Computed values

Formula  Symmetry  Case  Method  Remark  Result  lab value
MgTiNi4  F-43m  Co substituting for Ni, 1 in 16  DFT-PBEsol  -  substitution energy 0.3 eV  -
BaSrNH  Cm  -  MACE-MPA-0 (machine-learned potential)  -  bulk modulus B0 42 GPa  -
Sc3Rh2In3  P-62m  Ir substituting for Rh, 1 in 6  DFT (LDA)  doubtful: it includes the strain energy of another functional's geometry  substitution energy 0.0 eV  -
TlAuI6  C2/m  -  MACE-MPA-0 (machine-learned potential)  without LO-TO splitting  top zone-centre optical mode 176 cm-1  -
Ru3CuAl8  Immm  -  MACE-MPA-0 (machine-learned potential)  -  volume per atom 14 A^3/atom  -
ScPtPdIn  F-43m  -  TM  doubtful: it includes the strain energy of another functional's geometry  heat of formation -0.9 eV per atom  -
Ba3ScHf2O9  P-3m1  substitutional Nb on the Hf site, 1 in every 4 substituted  r2SCAN+SOC  doubtful: it includes the strain energy of another functional's geometry  substitution energy -0.6 eV  -
ringwoodite (dimagnesium silicate)  -  substitutional Bi on the Mg site, Bi doping level: 6.25%  DFT-HSE06  -  calculated largest spacing between adjacent energy levels near the Fermi level 2.558 eV; calculated HOMO-LUMO energy gap ΔEHL 1.740 eV; total spin moment per cell 1 μ_B; maximum local spin moment 0.166 μ_B  undoped Mg2SiO4 (forsterite, Pnma): band gap 8.7 eV (300 K, normal-incidence specular reflectance)
RbLiZnSe2  I-4m2  -  PET-OMAD-S (machine-learned potential)  -  volume per atom 24 A^3/atom  -
LaPd4Hg  F-43m  -  DFT-HSE06  -  calculated electronic band gap 0.0 eV  -
Zr4AuSnC2  P-6m2  substitutional Pd on the Au site, 1 in every 4 substituted  DFT-r2SCAN  -  a-axis lattice constant 3.353 angstrom; c-axis length 14.34 angstrom; mean distance between the dopant and its 6 nearest neighbours 2.927 angstrom; relative change in volume per atom -0.560 %  -
Zr6AuSn  Pm-3  substitutional In on the Sn site, 1 in every 4 substituted  DFT-HSE06  -  substitution energy 0.7 eV  -